{"compound": "technetium nitride (Tc₂N)", "space_group": "P6₃/mmc, hexagonal", "method": "r2SCAN", "E_f [eV per atom]": -0.21}